Computed values

NaSbI4 [C2/m, no. 12] | DFT-HSE06 | computed least direct gap 2.13 eV | computed band gap with spin-orbit coupling 1.71 eV
KYSi [P4/nmm] | DFT-HSE06 | computed least direct gap 1.22 eV
Li2MoO3S [Pmn21] | DFT-HSE06 | computed least direct gap 3.95 eV
Cr3InSe6 [R-3, no. 148] | DFT-HSE06 | computed least direct gap 1.01 eV
yttrium triamide [R3c, no. 161] | DFT-HSE06 | computed least direct gap 4.03 eV
KRb2Ge3Cl9 [P-1, no. 2] | DFT-HSE06 | computed least direct gap 4.57 eV
KNbO2 [P63/mmc] | DFT-HSE06 | computed least direct gap 2.27 eV
Si3H6S [P1, no. 1] | DFT-HSE06 | computed least direct gap 3.23 eV
AuKTe2 [P4/mbm, no. 127] | DFT-HSE06 | computed least direct gap 1.52 eV
Ba6N3ClF2 [P-3m1, no. 164] | r²SCAN+rVV10 | computed least direct gap 1.11 eV
AuRbI2Br2 [P21/c, no. 14] | DFT-HSE06 | computed least direct gap 1.70 eV
BiPbOF3 [Pmm2, no. 25] | DFT-HSE06 | computed least direct gap 4.05 eV